Computed values

Q: What does r²SCAN give for Co substituting for Al at the Σ3 (111)[1-10] symmetric tilt grain boundary in CsCl-type NiAl (7.04 solute atoms per nm²)?
A: The shortest Co-Ni distance is 2.33 Å, the shortest Co-Al distance is 2.81 Å, the Bader charge of the Co solute is 0.13 e, the expansion normal to the boundary, relative to the clean one is -0.01 Å and the magnetic moment of the Co solute is 1.92 μB.